DFT results

crystal, space group, system, method, remark, result
product complex of the gas-phase silylation Mo(CH2CHCH2)Cp(CO)2 + SiH4 → Mo(SiH3)Cp(CO)2 + CH3CHCH2, -, S = 0, PW6B95-D3(BJ)//ωB97X-D3(BJ), not checked against measurements, enthalpy at 298 K with respect to the infinitely separated reactants -13.5 kJ/mol
4-atom Ir cluster on the bare m-HfO2(-111) surface, -, "lowest total energy among the structures sampled, no cluster-surface reaction", PBEsol, the same calculation in r2SCAN+rVV10 missed its lab check, "energy per atom relative to the bulk metal 2.71 eV; average binding energy per atom of the supported cluster, free-atom reference (positive = bound) 5.66 eV"
bare (110) face of RuAl, -, "C atom (bonded to 2 H and 2 C; C-C 1.48 to 1.52 Å) of intact adsorbed Ru(EtCp)2, at a coverage of 1.00/nm²", PBEsol ΔSCF on r2SCAN+rVV10 geometries, "its lab check passed, but had no case like this; partly dissociated, with a bond stretched by over 18%; at best metastable, as a reacted form is lower", C 1s core-electron binding energy (CEBE) from EF on a scale anchored to one measured line 285.14 eV
4H-SiC, P63mc, "O on C's site next to a vacancy of C, 4H polytype, charge +2, on the C site with 4 Si at 1.89 Å and the C site with 4 Si at 1.88 to 1.90 Å, atom: O with 3 Si at 1.83 to 1.86 Å, part of the defect", r2SCAN ΔSCF, such values missed their lab check, "O 1s binding energy minus that of oxygen substituting for carbon in charge state +2 -0.43 eV; initial-state term of ΔEB(O 1s) (reference: O on the C site, defect charge +2) -0.86 eV; final-state screening term in ΔEB(O 1s) relative to O_C(q = +2) 0.43 eV"
amorphous InGaZnO4 of low density (4.75 g/cm³), -, "O atom (bonded to 3 In; 3.56 Å from the defect) at interstitial H (charge +1; as a hydroxyl; nearest metals Zn at 2.4 Å, Zn at 2.4 Å, Ga at 2.7 Å, In at 2.9 Å and Zn at 3.4 Å)", HSE06 on r2SCAN geometries, such values missed their lab check; a learned potential made the glass, ¹⁷O NMR quadrupolar coupling parameter C_Q 5.06 MHz
6.25 cat.% La + 3.12 cat.% Ti co-doped tetragonal Hf0.5Zr0.5O2 (P42/nmc) with compensating O vacancies on 1.56% of O sites, -, "fully relaxed, single Zr15Hf14La2TiO63 SQS", r²SCAN, "not checked against measurements; the tetragonal cell is distorted, and is tetragonal only on average", mean optical dielectric constant 4.87
amorphous In-Ga oxide (In:Ga = 2:1), -, "In atom (bonded to 5 O; 2.64 Å from the defect) at interstitial H (charge -1; as a hydroxyl; nearest metals In at 2.5 Å, Ga at 2.5 Å, In at 2.6 Å, In at 2.6 Å and In at 2.9 Å)", LAK on r2SCAN geometries, "such values missed their lab check, which had only other elements; a learned potential made the glass; it may ionize in a larger cell; metals trap two of the electrons, and in HSE06 such forms are almost never as stable as charge +1; includes a lasting rearrangement of the glass", ¹¹⁵In NQCC (C_Q) -122 MHz
bare Ru(0001), -, "reaction Ru(chd)(CO)3 → Ru(chd)(CO)2* + CO* (Ru(chd)(CO)3 = tricarbonyl(1,3-cyclohexadiene)ruthenium) at a full inhibitor layer of ethanol (bound by EtOH → C2H5O* + ½ H2; 5.7 per nm²), less one molecule per cell,, 1.57 nm² cell", rev-vdW-DF2//r2SCAN+rVV10, "not checked against measurements; the inhibitors move aside, over an unknown barrier", reaction energy from the separated reactants to the adsorbed products -2.13 eV
F on O's site in amorphous In2O3, -, "at an O site originally bonded to In at 2.12 Å, In at 2.13 Å, In at 2.26 Å, In at 2.36 Å, Fermi level at the conduction band minimum, against ½F2 and ½O2", HSE06 (relaxed in HSE06), a learned potential made the glass; not checked against measurements; one site in one model, formation energy in charge state +1 -1.34 eV; formation energy in charge state -1 2.29 eV
clean W(110) surface versus an a-SiO2 surface with 4.1 OH groups per nm², -, "initial uptake of tris(dimethylamino)silane after the inhibitor (dimethylamino)trimethylsilane (100 Pa; a layer with a one-molecule gap in each cell wherever it stays), P_prec = 10 Pa", transition-state theory on optB88-vdW//r2SCAN+rVV10 (no better than guessing on published processes), "r2SCAN+rVV10 missed its lab check on sticking probabilities; first steps on ideal surfaces, not a film's selectivity; one patch of a glass that a learned potential made; the slab has a lower form; this approach missed its lab check on selectivity; uptake on SiO2 is rough; uptake on W(110) is rough", log10 of the ratio of the uptake rate on W(110) to that on SiO2 at 150 °C 7.9; log10 of the ratio of the uptake rate on W(110) to that on SiO2 at 250 °C 7.8
C5H4C2H5 adsorbate layer on the rhodium (211) surface, -, in-plane cell area 1.07 nm², r2SCAN+rVV10//rev-vdW-DF2, "not checked against measurements; a forced packing, past saturation; the slab's lower magnetic state isn't used", "mean reaction energy per adsorbate for forming the adlayer from CH4(g) and H2(g), at 4.7 nm⁻² 7.01 eV"
N on O's site in amorphous In-Ga oxide (In:Ga = 1:2), -, "at an O site originally bonded to Ga at 1.93 Å, Ga at 1.95 Å, Ga at 1.97 Å, In at 2.15 Å", r²SCAN, "a learned potential made the glass; not checked against measurements, and a related check on crystals missed; the RPA puts such levels lower in energy; one site in one model; may include the glass's own relaxation; includes a lasting rearrangement of the glass", charge-state transition level (−/+) under the CBM 0.57 eV
"freestanding (0001)-oriented film of wurtzite ZnO (P63mc, 6 cation layers thick)", -, "bare, faces named by its polarization as cut", r2SCAN+rVV10, "not checked against measurements; the film left that phase as it relaxed, and what it became depends on the search", "excess normal force per unit width per face along the 3.23 Å cell edge (positive in tension) -13.20 N/m; surface excess stress per side of the slab, at right angles to the 3.23 Å cell axis (negative if compressive) -13.21 N/m; abs. excess shear stress (per face, along the 3.23 Å cell axis) 0.00 N/m"
Si30B8O72 model of borosilicate glass with four B for every 15 Si, -, "reaction B-O + H2O → B-OH + H-O of one molecule with one B-O bond, at the transition state for a representative 1.37 Å B–O bond, attacked B coordinated by 3 O, leaving O by 1 B and 1 Si at 130° to the bond", r2SCAN+rVV10, the glass is a bond-switching model, attacked-B Bader charge 2.44 e; net Bader charge on the departing O -1.53 e; Bader charge q of the O from the incoming molecule -1.37 e; Bader charge q(H) of the transferred atom 0.64 e
charge-compensated Y/Ga co-doped polar orthorhombic Hf0.5Zr0.5O2 (Pca2_1) with Y on 3.12% and Ga on 3.12% of cation sites and vacancies on 1.56% of O sites, -, "zero external stress, one special quasi-random Hf15Zr15YGaO63 cell, domain-wall-free switching with interchange of the spacer and polar layers", r2SCAN+rVV10, -, mean anion displacement relative to the cations 0.522 Å; Z* of an anion averaged over its travel -1.96 e
gaseous Ru(MeCp)2⁺, -, "doublet, cation of: bis(methylcyclopentadienyl)ruthenium", ωB97X-D3(BJ), -, ZPVE 6.184 eV
cubic GaP, -, "Sb(Ga) center, q = +2", HSE06, -, on-site IFC of Sb (isotropic) 14.4 eV/Å²
adsorbed SiH3(NiPr2) on bare Mo(110), -, 0.89 intact molecules per nm², r2SCAN+rVV10, "at best metastable, as a reacted form is lower in r2SCAN+rVV10", closest bonding distance of adsorbate Si to surface Mo 2.54 Å; closest bonding distance of adsorbate N to surface Mo 2.43 Å; closest bonding distance of adsorbate H to surface Mo 1.80 Å; maximum adsorption-induced Si–H bond length change 0.224 Å; maximum adsorption-induced Si–N bond length change 0.140 Å; maximum adsorption-induced C–N bond length change 0.044 Å
θ-Al2O3, C2/m, "V(Al) center, charge -1, spin 1, on the Al site with 4 O at a mean 1.77 Å, about C2h symmetry, nucleus: Al with 4 O at 1.75 to 1.80 Å, 4.33 Å from the atom with the most spin, mean of 4 alike", HSE06, the isotropic part lacks core polarization, aluminum-27 A-tensor principal value closest to zero 0.16 MHz; intermediate-magnitude principal component of A(²⁷Al) 0.17 MHz; aluminum-27 A-tensor principal value with the largest magnitude 0.61 MHz
isolated Se⁰–Sn⁰ atom pair, -, lowest-energy electronic state found, scalar-relativistic r2SCAN, -, gap from the lowest to the next electron configuration found with the atoms 0.3 Å apart 0.19 eV; gap from the lowest to the next electron configuration found with the atoms 0.4 Å apart 0.10 eV; gap from the lowest to the next electron configuration found with the atoms 0.45 Å apart 0.21 eV; gap from the lowest to the next electron configuration found with the atoms 0.5 Å apart 0.70 eV; gap from the lowest to the next electron configuration found with the atoms 0.6 Å apart 0.42 eV; gap from the lowest to the next electron configuration found with the atoms 0.7 Å apart 0.15 eV
gas-phase reaction AlEt3(PMe3) → AlEt3 + PMe3, -, -, a collision-limit estimate on ωB97M-V//PBE0-D3(BJ), not checked against measurements, log10 of the upper limit to the high-pressure-limit rate constant (s⁻¹) at 200 °C 8.7; log10 of the upper limit to the high-pressure-limit rate constant (s⁻¹) at 300 °C 10.4; log10 of the upper limit to the high-pressure-limit rate constant (s⁻¹) at 400 °C 11.7
amorphous In-Ga-Zn-O (In:Ga:Zn = 1:1:2), -, "O atom (bonded to 4 Zn; 3.04 Å from the defect) at an O vacancy holding one H (charge +1; as H on metal; the missing O was bonded to 2 In and 2 Zn; nearest metals Zn at 1.8 Å, In at 2.1 Å, In at 2.3 Å, Zn at 2.5 Å and In at 3.1 Å)", r²SCAN, such values missed their lab check; a learned potential made the glass, ¹⁷O NMR quadrupolar coupling parameter C_Q -2.07 MHz; η (EFG) 0.89
amorphous In-Ga-Zn-O (In:Ga:Zn = 10:1:1), -, "O atom (bonded to 4 In; 2.90 Å from the defect) at interstitial H (charge -1; as a hydroxyl; nearest metals In at 2.5 Å, In at 2.8 Å, In at 2.8 Å, Ga at 2.8 Å and Zn at 2.9 Å)", HSE06 on r2SCAN geometries, "such values missed their lab check; a learned potential made the glass; it may ionize in a larger cell; metals trap two of the electrons, and in HSE06 such forms are almost never as stable as charge +1; includes a lasting rearrangement of the glass", ¹⁷O NMR quadrupolar coupling parameter C_Q -2.84 MHz
"AlN (wurtzite), Y content 4.17% of cation sites", -, "stress-free, Al46Y2N48 SQS supercell, one configuration, monodomain", PBEsol, not checked against measurements, elastic stiffness C11 354 GPa; elastic stiffness C12 135 GPa; elastic stiffness C13 112 GPa; elastic stiffness C33 326 GPa; elastic stiffness C44 104 GPa